Computed values

Compound	Space group	Theory	Volume per atom [Å³/atom]
BaSr3P2Br2	No. 8	r2SCAN+rVV10	33
Na2CaHgF8	P2/m	r²SCAN	13